tetragonal Ta4N5 [I4/m], germanium at the nitrogen position, most stable of the symmetry-inequivalent sites, chemical-potential limits from the pure elements or the onset of spontaneous vacancies, other compounds neglected / PBEsol on r2SCAN geometries (remark: not checked against measurements) / heat of solution of bulk germanium at the Ta-rich limit 3.16 eV / heat of solution of bulk germanium at the N-rich limit 5.42 eV
gaseous acetic acid (AcOH), O atom (bonded to C), free molecule / CCSD(T) with a fixed core hole on r2SCAN+rVV10 geometries / XPS chemical shift of O 1s vs. O bonded to 2 H in H2O(g) -1.54 eV